{"formula": "BaBi2US6", "sg": "R-3", "xc": "r2SCAN+rVV10 shifted to the HSE06 gap", "refractive index perpendicular to the c axis at 589 nm": 2.52, "n_c(589 nm)": 2.58}
{"formula": "Ni3VSe2S2", "sg": "Cmm2", "xc": "r2SCAN", "plasma frequency [eV]": 1.36, "√⟨v_F²⟩ [×10⁵ m/s]": 2.09, "λ × ρ_0 [×10⁻¹⁶ Ω m²]": 61.2, "ω_p,min [eV]": 1.29, "maximum plasma energy ħω_p [eV]": 1.43, "resistivity–mean free path product along the best axis [×10⁻¹⁶ Ω m²]": 57.0}
{"formula": "Zr3Te2", "sg": "I4/mmm", "xc": "r2SCAN+rVV10", "ε′(633 nm)": 9.9, "ε_2 at 633 nm": 8.8}
{"formula": "TiAl5", "sg": "Cmmm", "xc": "r2SCAN", "λ at the reflectance dip [nm]": 610, "minimum reflectance of the dip [%]": 62}
{"formula": "Sn6PTe3S2", "sg": "C2/m", "xc": "r2SCAN+rVV10", "calculated E_gap [eV]": 0.00}
{"formula": "CoNiP6", "sg": "C2/m", "xc": "r2SCAN", "interband contribution to ε_2 at 3 eV": 21, "interband contribution to ε_2 at 5 eV": 14}
{"formula": "CsRbK2V2O7", "sg": "C2/m", "xc": "r2SCAN", "electron m* at 16° relative to [101] [mₑ]": 3.2, "electron m* at 6° relative to [10−1] [mₑ]": 4.5, "electron effective mass along the b axis [mₑ]": 4.9}
{"formula": "La2MgRh4As3", "sg": "P-4m2", "xc": "r2SCAN", "interband contribution to ε_2 at 3 eV": 13, "interband contribution to ε_2 at 5 eV": 7.8}
{"formula": "MgMn3Pd4", "sg": "Fmmm", "xc": "r2SCAN", "volume [Å3/atom]": 15.0}
{"formula": "Pd3SnTe", "sg": "Pmmn", "case": "119Sn Mössbauer spectrum", "xc": "r2SCAN+rVV10", "isomer shift at Sn nuclei (CaSnO3 or SnO2 standard) [mm/s]": 1.70, "quadrupole splitting ΔE_Q of Sn [mm/s]": 0.59, "EFG tensor eigenvalue V_zz for Sn [×10²¹ V/m²]": -6.96, "η of the EFG at Sn": 0.32}
{"formula": "Y4RuSn", "sg": "C2/c", "xc": "r2SCAN", "plasma frequency [eV]": 1.83, "√⟨v_F²⟩ [×10⁵ m/s]": 2.18, "λ × ρ_0 [×10⁻¹⁶ Ω m²]": 34.4, "ω_p,min [eV]": 1.40, "maximum plasma energy ħω_p [eV]": 2.30, "resistivity–mean free path product along the best axis [×10⁻¹⁶ Ω m²]": 22.4}
{"formula": "Cu3V4Te8", "sg": "R3m", "xc": "r2SCAN", "ΔH_f [eV/atom]": -0.39}